DFT results

Formula & Symmetry & Case & Theory & Surface energy per unit area [J/m^2] \\
\hline
MgHgSe2 & I-42d & (101) surface & r2SCAN & 0.4 \\
triclinic CdSnGeAsP(22$\bar{1}$) surface & P1 & - & r2SCAN & 0.7 \\